DFT results

[DFT (r2SCAN)] Sr2HfPbO6 (space group I4/m): volume = 14 Å³/atom